Calculated properties

Compound, Space group, Method, Remark, Result
C10H8AgN3O2, P2/c, r²SCAN+rVV10, -, energy separation between the two highest valence bands 0.00 eV
K3Dy2YO6, C2/m, r2SCAN, -, average electron effective mass 0.68 m_0
SrMgNi(PO4)2, P-1, r²SCAN+U, -, elastic constant C44 58.0 GPa; elastic constant C55 51.0 GPa; elastic constant C66 56.1 GPa; elastic constant C14 10.6 GPa; elastic constant C15 15.9 GPa; elastic constant C16 7.0 GPa
CsLiAc2O4, Cmcm, r2SCAN, -, heat of formation -2.85 eV per atom
LaPd12Bi3, P4/mmm, r2SCAN, -, unscreened plasma energy of the conduction electrons 2.90 eV; minimum Drude plasma frequency over polarization directions 1.75 eV; lowest plasmon energy ħω_pl 19.91 eV; fraction of incident sunlight absorbed by an opaque specimen 41 %; daylight transmission at 10 nm thickness 17 %; width of the hyperbolic region 0.00 eV
TbYH2I4, P-6m2, r²SCAN+rVV10, 4f levels left out, distance to the convex hull 0.0 meV/atom; crystallographic density D_x 5.92 g/cc; formation energy with SOC -1.388 eV per atom
CuMnAsS4, Imma, r2SCAN, -, G-modulus 36.4 GPa; E-modulus 94.8 GPa; Poisson ratio 0.30; crystallographic density D_x 4.22 g/cc; hydrostatic bulk modulus 80.5 GPa; universal anisotropic index 0.51
Mn2FeF8, I-42m, r²SCAN+U, -, atomic volume 11.2 A^3/atom
PdAgZnGa, F-43m, r2SCAN, -, imaginary part of the interband dielectric function at 3 eV 9.2; imaginary part of the interband dielectric function at 5 eV 6.0
Sr3In5, Cmcm, r2SCAN, -, resistivity–mean free path product along the worst axis 80.1 ×10⁻¹⁶ Ω m²
MgRh2In2, P4/mbm, r2SCAN, -, imaginary part of the interband dielectric function at 0.5 eV 22; imaginary part of the interband dielectric function at 0.75 eV 24; imaginary part of the interband dielectric function at 1 eV 23; imaginary part of the interband dielectric function at 1.25 eV 19; imaginary part of the interband dielectric function at 1.5 eV 18; imaginary part of the interband dielectric function at 2 eV 13
TaNb4Sn, C2/m, r2SCAN, -, electric field gradient (EFG) V_zz at tantalum nuclei 20.3 ×10²¹ V/m²; quadrupole asymmetry parameter for tantalum 0.34; magnitude of the Ta quadrupole coupling constant 1557 MHz; highest Ta NQR frequency 330 MHz; electric field gradient (EFG) V_zz at tin nuclei -6.25 ×10²¹ V/m²; quadrupole asymmetry parameter for tin 0.06
CsAg5Cl8, P-1, r²SCAN+rVV10, -, average QTAIM atomic volume of Cs 37.0 Å^3; average QTAIM atomic volume of Ag 17.9 Å^3; average QTAIM atomic volume of Cl 26.7 Å^3
K3Tb(PO4)2, P21/m, r2SCAN, -, elastic constant C46 0.3 GPa
CaCu2O4, Pmna, r²SCAN+SOC, -, VB spin splitting 0.00 meV; valence-band spin-splitting strength α_v 0.00 eV Å; conduction-band spin splitting 0.00 meV; SOC-induced spin-splitting parameter α (conduction band) 0.00 eV Å
Zn3OF4, Cc, r2SCAN, -, elastic constant C44 30.1 GPa; elastic constant C55 28.3 GPa; elastic constant C66 29.0 GPa; elastic constant C15 17.2 GPa; elastic constant C25 17.0 GPa; elastic constant C35 8.1 GPa
CsRbPuO3, C2/c, r2SCAN, -, distance to the convex hull 67 meV/atom; atomisation energy per atom 4.58 eV per atom; crystallographic density D_x 5.83 g/cc; formation energy with SOC -2.412 eV per atom
CdZn3Al8S16, R3m, r2SCAN, -, shortest Zn–S bond length 2.31 Å; shortest Al–S bond length 2.39 Å; shortest Cd–S bond length 2.45 Å
Sc2CrTeO8, Cmmm, r²SCAN shifted to the HSE06 gap, -, long-wavelength refractive index 2.12; optical dielectric constant 4.50; refractive index n (λ = 589 nm) 2.22; zero-frequency electronic birefringence Δn(0) 0.337; birefringence (λ = 589 nm) 0.455; photon energy at which the direct absorption coefficient reaches 1 μm⁻¹ 2.44 eV
K2AlF5, P4/mmm, r2SCAN, -, electric field gradient (EFG) V_zz at potassium nuclei 1.46 ×10²¹ V/m²; quadrupole asymmetry parameter for potassium 0.18; magnitude of the K quadrupole coupling constant 2.14 MHz; highest K NQR frequency 1.07 MHz; electric field gradient (EFG) V_zz at aluminum nuclei 2.61 ×10²¹ V/m²; quadrupole asymmetry parameter for aluminum 0.00
SrDyAgSe3, P21/m, r²SCAN+rVV10, -, average electron effective mass 0.44 m_0
Li8Rh4O11, P1, r2SCAN, -, saturation magnetization 0.22 T; spin polarization at the Fermi level -100 %
BaCa4Au5, P4/mmm, r2SCAN, -, imaginary part of the interband dielectric function at 0.5 eV 52; imaginary part of the interband dielectric function at 0.75 eV 24; imaginary part of the interband dielectric function at 1 eV 12; imaginary part of the interband dielectric function at 1.25 eV 7.4; imaginary part of the interband dielectric function at 1.5 eV 4.8; imaginary part of the interband dielectric function at 2 eV 3.7
Na4PtSc3O8, C2/m, r2SCAN, -, magnitude of m_s(Pt) with SOC 0.46 μB
AlNpO3, R-3c, r²SCAN+U, -, heat of formation -3.50 eV per atom
Y3RhC4, Immm, r2SCAN, -, elastic constant C11 237 GPa; elastic constant C12 140 GPa; elastic constant C13 84.0 GPa; elastic constant C22 247 GPa; elastic constant C23 95.3 GPa; elastic constant C33 277 GPa
NbMoGaC, P-3m1, r2SCAN, -, imaginary part of the interband dielectric function at 3 eV 20; imaginary part of the interband dielectric function at 5 eV 11
Na2AgRhO4, P2/m, HSE06, -, maximum absolute local magnetic moment on Rh (atomic-sphere integration) 0.46 μB; maximum absolute local magnetic moment on Ag (atomic-sphere integration) 0.34 μB; maximum absolute local magnetic moment on O (atomic-sphere integration) 0.21 μB
Sr5MnFe4O10, Cmmm, HSE06, -, maximum absolute local magnetic moment on Mn (atomic-sphere integration) 3.81 μB; maximum absolute local magnetic moment on Fe (atomic-sphere integration) 3.40 μB
C24H26Cl14N4Si, C2/m, r²SCAN+rVV10, -, atomic volume 13.3 A^3/atom
Rb2GdInO4, P-3m1, r2SCAN, -, shortest In–O bond length 2.27 Å; shortest Gd–O bond length 2.32 Å; shortest Rb–O bond length 2.86 Å
HfZrZnAl, I-4m2, r2SCAN, -, partial DOS of Hf 5d states at E_F per eV and Hf atom 1.06; partial DOS of Zr 4d states at E_F per eV and Zr atom 1.26; partial DOS of Zn 3d states at E_F per eV and Zn atom 0.016; partial DOS of Al 3p states at E_F per eV and Al atom 0.26